First-principles data

Q: What does r²SCAN+rVV10 give for AlN(10-10), with one NH2 on each top Al and one H on each top N, after replacing 1.1 NH2 per nm² by Cl (0.93 nm² cell) (remark: from a provisional projection)?
A: The Cl-Al ICOHP (avg.), added Cl attached to 1 Al is -6.61 eV and the mean Cl-Al bond order (ICOBI) for added Cl bonded to 1 Al is 0.75.